r2SCAN+U predicts that V2O5 (No. 115) (element: O) has an O vacancy formation energy E_vac at the surface of 1.44 eV. DFT-r2SCAN gives Li2Ni3O6 (C2/m) (element: O) an O vacancy formation energy E_vac at the surface of 1.78 eV. r2SCAN+U predicts that rutile MnO2 (element: O) has an O vacancy formation energy E_vac at the surface of 0.33 eV. DFT-r2SCAN gives Ta10TiFeCa8Tl4O39 (No. 1) (element: O) an O vacancy formation energy E_vac at the surface of 3.02 eV. r2SCAN+U gives V4Ga3CuO16 (No. 10) (element: O) an O vacancy formation energy E_vac at the surface of 0.75 eV. r2SCAN+U gives WTeO6 (No. 74) (element: O) an O vacancy formation energy E_vac at the surface of -1.21 eV. DFT-r2SCAN predicts that Mg2PbO4 (No. 91) (element: O) has an O vacancy formation energy E_vac at the surface of 1.04 eV. r2SCAN+U predicts that V2CdPbO8 (No. 12) (element: O, face: (1 0 -1)) has an O vacancy formation energy E_vac at the surface of -0.73 eV. r2SCAN+U predicts that V2AgO6 (No. 2) (element: O) has an O vacancy formation energy E_vac at the surface of -0.43 eV. r2SCAN+U gives In2Ni2O7 (No. 227) (element: O) an O vacancy formation energy E_vac at the surface of 1.73 eV. r2SCAN+U predicts that TaVO5 (Pnma) (element: O) has an O vacancy formation energy E_vac at the surface of 3.34 eV. r2SCAN+U predicts that TiVO4 (C2221) has an O vacancy formation energy E_vac at the surface of 3.89 eV. r2SCAN+U with 4 eV on Ti predicts that NiTiP2O8 (No. 12) (element: O, u: Ti 4) has an O vacancy formation energy E_vac at the surface of 3.33 eV. r2SCAN+U predicts that Ni8La12O27 (No. 8) (element: O, face: (0 0 1)) has an O vacancy formation energy E_vac at the surface of 3.60 eV. DFT-r2SCAN predicts that Bi2SrO6 (No. 162) (element: O) has an O vacancy formation energy E_vac at the surface of 0.84 eV. r2SCAN+U+rVV10 predicts that NaCa6MnW8O32 (P1) (element: O) has an O vacancy formation energy E_vac at the surface of 3.52 eV. r2SCAN+U predicts that Co3Ca2O8 (No. 13) has an O vacancy formation energy E_vac at the surface of 0.25 eV. r2SCAN+U gives Ni2Mg5O8 (No. 71) (element: O) an O vacancy formation energy E_vac at the surface of 2.43 eV.